Calculated properties

| formula | space group | theory | incompressibility [GPa] |
|---|---|---|---|
| B2CS | I-42d | r2SCAN+rVV10 | 222 |
| kesterite Ag2ZnGeS4 | I-4 | r²SCAN | 66 |
| Co6Fe | #148 | r²SCAN | 209 |
| Zn2Au4Y3 | #38 | r²SCAN | 99 |
| columbite-type Nb2CaO6 | - | r2SCAN+rVV10 | 113 |
| Th4As3S | #13 | r²SCAN | 109 |
| PbFCl-type NdOCl | - | r2SCAN+rVV10 | 89 |
| BiAlCdTe | #160 | r2SCAN+rVV10 | 44 |